1. Fe4V3 (space group I4/mmm), +2% biaxial strain in the (001) plane: PET-OMat-S (machine-learned potential) ΔE vs. the undeformed cell 8.844 meV atom⁻¹, average in-plane normal stress (+ tensile, − compressive) 5.694 GPa
2. moganite (silicon dioxide) (space group C2/c), +3% uniaxial strain along [100]: non-SCC DFTB (tight binding) ΔE vs. the undeformed cell 2.255 meV atom⁻¹, σ_uniaxial (tensile > 0) 2.033 GPa